Calculated properties

At the r2SCAN+rVV10 level, Au<sub>4</sub>Ba<sub>3</sub>Sr<sub>2</sub>Zn<sub>2</sub> [P-3m1, trigonal] shows an electrons per atom (filled shells, Ba 5p) of 6.0, a band centre from the Fermi level (filled shells, Ba 5p) of -13.98 eV, an electrons per atom (filled shells, Au 5d) of 9.8, a band centre from the Fermi level (filled shells, Au 5d) of -4.78 eV, an electrons per atom (filled shells, Zn 3d) of 10 and a band centre from the Fermi level (filled shells, Zn 3d) of -7.55 eV.
According to r²SCAN, GeLa<sub>2</sub>Zn<sub>3</sub> [Pmm2, orthorhombic] has an electrons per atom (filled shells, La 5d) of 2.5, a band centre from the Fermi level (filled shells, La 5d) of -1.85 eV, an electrons per atom (filled shells, La 4f) of 0.1, a band centre from the Fermi level (filled shells, La 4f) of -1.45 eV, an electrons per atom (filled shells, Zn 3d) of 9.9 and a band centre from the Fermi level (filled shells, Zn 3d) of -7.34 eV.
At the r2SCAN+rVV10 level, K<sub>2</sub>LaSbTe<sub>4</sub> [P2/m, monoclinic] shows an electrons per atom (filled shells, K 3p) of 6.0, a band centre from the valence band top (filled shells, K 3p) of -13.65 eV, an electrons per atom (filled shells, La 5d) of 1.8, an electrons per atom (filled shells, La 4f) of 0.2, a band centre from the valence band top (filled shells, La 4f) of -0.75 eV and an electrons per atom (filled shells, Sb 5s) of 2.0.
According to r²SCAN, Au<sub>8</sub>Bi<sub>3</sub>La [R3m, rhombohedral] has an electrons per atom (filled shells, Bi 6s) of 1.9, a band centre from the Fermi level (filled shells, Bi 6s) of -10.94 eV, an electrons per atom (filled shells, Bi 6p) of 3.3 and a band centre from the Fermi level (filled shells, Bi 6p) of -3.17 eV.
According to r²SCAN, Y(SeO3)Br [Pnma] has an electrons per atom (filled shells, O 2p) of 4.9 and a band centre from the valence band top (filled shells, O 2p) of -2.74 eV.
According to r2SCAN+rVV10, Sr3Sn2Bi4 [C2/c] has an electrons per atom (filled shells, Sn 5s) of 1.7, a band centre from the Fermi level (filled shells, Sn 5s) of -6.75 eV, an electrons per atom (filled shells, Sn 5p) of 2.7, a band centre from the Fermi level (filled shells, Sn 5p) of -2.33 eV, an electrons per atom (filled shells, Bi 6s) of 1.8 and a band centre from the Fermi level (filled shells, Bi 6s) of -10.76 eV.
At the r2SCAN+rVV10 level, AgCl<sub>3</sub>FK<sub>2</sub> [Immm, orthorhombic] shows an electrons per atom (filled shells, F 2p) of 5.7 and a band centre from the Fermi level (filled shells, F 2p) of -3.42 eV.
According to r2SCAN+rVV10, Au<sub>4</sub>BaBi<sub>4</sub> [P4<sub>2</sub>/nmc, tetragonal] has an electrons per atom (filled shells, Ba 5p) of 6.0, a band centre from the Fermi level (filled shells, Ba 5p) of -14.71 eV, an electrons per atom (filled shells, Au 5d) of 9.7, a band centre from the Fermi level (filled shells, Au 5d) of -4.85 eV, an electrons per atom (filled shells, Bi 6s) of 1.9 and a band centre from the Fermi level (filled shells, Bi 6s) of -11.11 eV.